r²SCAN+rVV10 gives a neutral Ge atom on C's site in H-covered diamond(110) (1.07 nm² cell) a Bader charge of the Ge atom (in the top atomic layer) of 1.50 e, a Bader charge of the Ge atom (in the second atomic layer) of 1.66 e, a Bader charge of the Ge atom (in the third atomic layer) of 1.69 e, a Bader charge of the Ge atom (in the fourth atomic layer) of 1.70 e and a Bader charge of the Ge atom (in the fifth atomic layer) of 1.70 e.